α-GeTe, under uniaxial strain of +2% in the [11-20] direction by WC -> computed band gap 0.3 eV [experiment: unstrained GeTe (R3m): optical gap 0.5 eV]
tetragonal Ru₂Rh₄In₅Ga in I4mm, tetragonal, under uniaxial strain of +2% in the [110] direction by SCAN+rVV10 -> density of states within about 0.4 eV of the Fermi level 0.384 states/eV per atom
cubic CoAl₂ in Fm-3m, cubic by EAM (force field) -> volume 17 Å³ per atom
monoclinic Rb₂K₂AuICl₂ in P2/m, monoclinic by r²SCAN+SOC -> computed band gap 3.3 eV
monoclinic Ba₂Cu₃AgO₄ in C2/m, monoclinic, under uniaxial strain of -1% in the [010] direction by DFT-r2SCAN -> lattice constant a 11.59 Å, lattice constant b 5.618 Å, lattice constant c 5.885 Å, density 6.248 g/cm³, mean distance to the nearest neighbour 2.000 Å, shortest distance from Ag to its first shell of neighbours 2.098 Å
monoclinic LaSc₂F₃At₆ in Cm, monoclinic by BEEF-vdW -> mean electron mass 1.16 electron masses
Lu2PtAl3 in R-3m, on the lattice of La2PtAl3 by DFT-r2SCAN -> resistivity from phonons at 300 K (in the basal plane) 42.20 μΩ cm, resistivity from phonons at 300 K (along c) 32.84 μΩ cm, electron-phonon coupling constant λ 0.733, electrons' mean free path at 300 K 3.630 nm
tetragonal ordered CuS₀.₅Te₀.₅ in I-42d, tetragonal by DFT-PBEsol -> energy of formation -0.1 eV per atom